Calculated properties

compound  space group  case  method  remark  result
Sr2CdO3  P-3m1  -  r²SCAN  without LO-TO splitting  top zone-centre optical mode 450 cm-1
TiGeSi$_2$O$_8$  No. 71  +1.6% equibiaxial strain in (001)  PBEsol  -  average volume per atom 9 Å3/atom